Calculated properties

rev-vdW-DF2 predicts that the decomposition of chemisorbed or physisorbed HfBr$_{4}$ to surface-bound HfBr$_{3}$ and Br on Hf/N-terminated HfN(100) has a Hf-Br distance in the transition state (breaking bond) of 3.88 Å, a magnitude of the transition state's imaginary frequency (rigid slab) of 38 cm-1, a net Bader charge on the adsorbate in the transition state of -1.11 e and a zero-point correction to the forward barrier of -0.01 eV.
PBEsol ΔSCF on r²SCAN+rVV10 geometries predicts that a surface O atom (bonded to 3 Al; accepting an H bond from O; 2.4 Å below the adsorbate-free surface's top heavy atom) beside reacted SiMe3Cl (split into C3H9Si (on O) and Cl (on Al)) on Al$_{2}$O$_{3}$(0001) (α phase, hydroxylated, terminal OH: 5.1 nm⁻², bridging OH: 5.1 nm⁻²) (coverage 0.73 per nm²) (remark: its lab check passed, but had no case like this; other products may be lower) has a core-level O 1s binding energy (from the vacuum level of the adsorbate-free surface, calibrated to one measured line) of 536.39 eV and a core-level O 1s binding-energy shift (relative to the substrate's own line) of -0.12 eV.
HSE06 gives a Ti–Zr defect pair (Ti$_{Al}$–Zr$_{Al}$) in aluminum nitride (AlN) (charge -1, spin 1/2, about Cs symmetry, nucleus: Zr with 5 N at 2.09 to 2.59 Å, part of the defect and with the most spin) (remark: not checked against measurements; the ground state is unsure) a quadrupole coupling eQVzz/h of ⁹¹Zr of 34.2 MHz and a field-gradient asymmetry η of 0.54.
RPBE//r²SCAN+rVV10 predicts that the reaction O-H* + InMe3 → O-InMe2* + CH4 (first ligand exchange) on GaAs(110) with OH on every surface Ga and H on every surface As, one per atom (1.35 nm² cell) (remark: r2SCAN+rVV10 missed its lab check on barriers) has an activation barrier (from the adsorbed state) of 0.69 eV, a transition-state energy (relative to the separated reactants) of 0.70 eV and a reverse barrier (from the adsorbed products) of 1.58 eV.